First-principles data

When an Au atom occupying an Al lattice site in tetragonal Al2SbAs (space group P-4m2) (atomically ordered alloy) is calculated with hybrid DFT (HSE06), the emission width at 300 K (hole capture at charge -1) is 0.20 eV.

When a Rh atom occupying an Al lattice site in CuAu-ordered GaAlAs2 (space group P-4m2) (atomically ordered alloy) is calculated with DD-RSH-CAM, the emission width at 300 K (electron capture at charge 0) is 0.23 eV.

When a Ru atom occupying an In lattice site in tetragonal InAlP2 (space group P-4m2) is calculated with hybrid DFT (HSE06), the emission width at 300 K (hole capture at charge -1) is 0.25 eV.

We ran hybrid DFT (HSE06) on Ru on Al's site in InAl3As4 (space group P-43m) (an ordered alloy) and found that its emission width at 300 K (hole capture at charge -1) is 0.25 eV.

We ran hybrid DFT (HSE06) on a Re atom occupying a Mg lattice site in cubic MgZn3Se4 (space group P-43m) (atomically ordered alloy) and found that its emission width at 300 K (electron capture at charge +2) is 0.28 eV.

When Cu on Si's site in ZrSiO4 (space group I41/amd) is calculated with DD-RSH-CAM (remark: this method missed its lab check on levels), the emission width at 300 K (electron capture at charge -1) is 0.85 eV.

We ran DD-RSH-CAM on an Ag atom occupying a Mg lattice site in orthorhombic MgZnO2 (space group Pmc21) (atomically ordered alloy) (remark: a charge may not be stable; this method missed its lab check on levels) and found that its emission width at 300 K (electron capture at charge 0) is 0.71 eV.

When Sr on Nb's site in B-Nb2O5 (space group C2/c) is calculated with DD-RSH-CAM, the emission width at 300 K (electron capture at charge 0) is 0.90 eV.

We ran DD-RSH-CAM on a Ca atom occupying a B lattice site in monoclinic Al7BN8 (space group Cm) (atomically ordered alloy) (remark: this method missed its lab check on levels) and found that its emission width at 300 K (electron capture at charge 0) is 0.65 eV.

We ran DD-RSH-CAM on a Mo atom occupying a Mg lattice site in cubic Mg3CdTe4 (space group P-43m) (atomically ordered alloy) and found that its emission width at 300 K (electron capture at charge +1) is 0.34 eV.

When a Cr atom occupying an Al lattice site in luzonite Ga3AlAs4 (atomically ordered alloy) is calculated with hybrid DFT (HSE06) (remark: this method missed its lab check on levels), the emission width at 300 K (electron capture at charge 0) is 0.22 eV.

When a Nb atom occupying an Al lattice site in cubic In3AlAs4 (space group P-43m) (atomically ordered alloy) is calculated with DD-RSH-CAM, the emission width at 300 K (electron capture at charge +1) is 0.19 eV.

When interstitial Mg in zinc-blende ZnS (space group F-43m) is calculated with DD-RSH-CAM (remark: a lower state may be missing; this method missed its lab check on levels), the emission width at 300 K (hole capture at charge +1) is 0.55 eV.

We ran hybrid DFT (HSE06) on an In atom occupying an Al lattice site in rhombohedral LAO (space group R-3c) and found that its emission width at 300 K (electron capture at charge +1) is 0.67 eV.

We ran DD-RSH-CAM on an I atom occupying a P lattice site in zinc-blende aluminium phosphide (remark: a charge may not be stable) and found that its emission width at 300 K (hole capture at charge +1) is 0.31 eV.

We ran hybrid DFT (HSE06) on a Ti atom occupying a Zn lattice site in tetragonal zinc orthostannate (Zn2SnO4) (space group P4122) (at the 4a Wyckoff position with 6 O nearest neighbours, average distance 2.13 Å) (remark: this method missed its lab check on levels) and found that its emission width at 300 K (hole capture at charge +1) is 0.70 eV.